DFT results

Crystal; Case; Theory; Electric quadrupole interaction constant eQV_zz/h of O-17 [MHz]; Atomic spin population (Voronoi partitioning) [electrons]
baddeleyite-type HfO2; La dopant on a Hf site complexed with a Nb dopant on a Hf site, charge -1, spin 1/2, about C1 symmetry, nucleus: O with 1 Hf at 2.01 Å, 1 Nb at 2.02 Å and 1 La at 2.39 Å, 2.02 Å from the atom with the most spin; r2SCAN on HSE06 geometries; -1.98; 0.041